Simulation summary

r2SCAN with semicore states run on amorphous oxide of Ga and Zn in the atomic ratio 1:2, Zn atom (bonded to 4 O at 1.96 to 2.08 Å), no defects, quench #4 (remark: such values missed their lab check; a learned potential made the glass; the sign means little, as η is near 1) finished: ⁶⁷Zn quadrupole coupling C_Q (eQV_zz/h) = -22.7 MHz
LAK on r2SCAN geometries run on amorphous Ga-Zn oxide (Ga:Zn = 1:5), Zn atom (with a share of the trapped electrons; neighbours O at 1.99, 2.02 and 2.31 Å; nearest metal Zn at 2.42 Å; 3.27 Å from the defect) at interstitial H (charge -1; as a hydroxyl; nearest metals Zn at 2.5 Å, Zn at 2.5 Å, Zn at 3.3 Å, Zn at 3.4 Å and Zn at 3.6 Å) (remark: such values missed their lab check; a learned potential made the glass; it may ionize in a larger cell; metals trap two of the electrons, and in HSE06 such forms are almost never as stable as charge +1) finished: ⁶⁷Zn quadrupole coupling C_Q (eQV_zz/h) = 22.4 MHz, electric-field-gradient (EFG) asymmetry η = 0.23
HSE06 on r2SCAN geometries run on amorphous oxide of In and Zn in the atomic ratio 1:3, Zn atom (neighbours O at 1.89, 1.93, 1.96 and 2.06 Å; nearest metal Zn at 2.68 Å; 2.51 Å from the defect) at interstitial H (charge +1; as a hydroxyl; nearest metals Zn at 2.3 Å, Zn at 2.5 Å, Zn at 2.5 Å, Zn at 2.5 Å and In at 2.6 Å) (remark: such values missed their lab check; a learned potential made the glass) finished: ⁶⁷Zn quadrupole coupling C_Q (eQV_zz/h) = 30.4 MHz, electric-field-gradient (EFG) asymmetry η = 0.61
r2SCAN with semicore states run on amorphous oxide of In and Zn in the atomic ratio 1:5, Zn atom (bonded to 4 O at 1.95 to 1.98 Å), no defects, quench #6 (remark: such values missed their lab check; a learned potential made the glass) finished: ⁶⁷Zn quadrupole coupling C_Q (eQV_zz/h) = 8.5 MHz
LAK on r2SCAN geometries run on amorphous Ga-Zn oxide (Ga:Zn = 1:1), Zn atom (bonded to 4 O at 1.91 to 2.22 Å), defect-free, quenched sample 6 (remark: such values missed their lab check; a learned potential made the glass) finished: ⁶⁷Zn quadrupole coupling C_Q (eQV_zz/h) = 30.5 MHz
r2SCAN run on amorphous In-Zn oxide (In:Zn = 1:2), Zn atom (neighbours O at 1.98, 2.00 and 2.02 Å; H at 1.62 Å; nearest metal Zn at 2.80 Å; 1.62 Å from the defect) at an O vacancy holding two H (charge 0; as two H on metals; the missing O was bonded to 1 In and 3 Zn; nearest metals Zn at 1.8 Å, In at 1.8 Å, Zn at 2.2 Å, Zn at 2.7 Å and In at 3.2 Å) (remark: such values missed their lab check; a learned potential made the glass) finished: ⁶⁷Zn quadrupole coupling C_Q (eQV_zz/h) = 29.1 MHz, electric-field-gradient (EFG) asymmetry η = 0.52
HSE06 on r2SCAN geometries run on amorphous In-Ga-Zn-O (In:Ga:Zn = 2:1:3), Zn atom (neighbours O at 1.95, 1.98 and 2.02 Å; H at 1.75 Å; nearest metal Zn at 3.11 Å; 1.75 Å from the defect) at interstitial H (charge -1; as H on metal; nearest metals Zn at 1.7 Å, In at 1.9 Å, Zn at 2.9 Å, Zn at 3.4 Å and Ga at 3.5 Å) (remark: such values missed their lab check; a learned potential made the glass; usually not the lowest form at this charge; includes a lasting rearrangement of the glass) finished: ⁶⁷Zn quadrupole coupling C_Q (eQV_zz/h) = 14.5 MHz, electric-field-gradient (EFG) asymmetry η = 0.76